First-principles data

Mn₂I₃Br₃ in Pm, #6
functional: r²SCAN
⟨μ_spin(Mn)⟩ including induced moments: 4.2 μB

Hf3Ir3GaGe2 in P-62m
functional: r²SCAN
4p orbital population per Ga atom (occupied states): 2.5
centre of gravity of the occupied Ga 4p states with respect to the Fermi energy: -4.06 eV
4s orbital population per Ge atom (occupied states): 1.2
centre of gravity of the occupied Ge 4s states with respect to the Fermi energy: -10.27 eV
4p orbital population per Ge atom (occupied states): 3.0
centre of gravity of the occupied Ge 4p states with respect to the Fermi energy: -4.29 eV